r²SCAN gives Ga on the N site in NbN (space group P6̄m2) a net Bader charge of gallium of -0.70 e, a Ga magnetic moment of 0 μ_B, a trace of the relaxation volume tensor of 12.6 Å3, a shortest Ga-Nb interatomic distance of 2.36 Å and a shortest Ga-N interatomic distance of 2.93 Å.
r²SCAN on r²SCAN+rVV10 geometries predicts that a surface Ga atom (bonded to 3 N, and to O of the adsorbate; level with the adsorbate-free surface's top heavy atom) beside intact adsorbed acetylacetone (enol) on clean GaN(101̄0) surface (coverage 1.01 per nm²) (remark: at best metastable, as a reacted form is lower) has a ground-state q_Bader(Ga) of 1.68 e and a Q_Bader of Ga (final state, incl. core-hole charge) of 2.02 e.
r²SCAN on r²SCAN+rVV10 geometries gives a surface Ga atom (bonded to 3 O, and to Cl of the adsorbate; 0.1 Å below the adsorbate-free surface's top heavy atom; one of 4 alike) beside reacted SiCl4 (split into Cl2Si (on O) and 2 × Cl (on Ga)) on β-Ga₂O₃ (010) surface without adsorbates (coverage 0.73 per nm²) (remark: the surface is metastable, as it has a lower form; other products may be lower) a ground-state q_Bader(Ga) of 1.83 e, a Q_Bader of Ga (final state, incl. core-hole charge) of 2.19 e and a full span of initial-state Ga 2p3/2 XPS shifts within the set of like atoms (highest − lowest) of 0.84 eV.
r²SCAN on r²SCAN+rVV10 geometries predicts that a Ga atom (bonded to 3 Cl, and to O of the surface) of intact adsorbed GaCl3 on amorphous HfO₂ bearing 6.7 OH groups per square nanometer (coverage 0.84 per nm²) (remark: one small patch, and a learned potential made the glass; a bond of the surface opens) has a ground-state q_Bader(Ga) of 1.67 e, a Q_Bader of Ga (final state, incl. core-hole charge) of 1.99 e and a screening electrons gained by the adsorbate with the core hole (Bader count, which overstates charge transfer) of 0.22.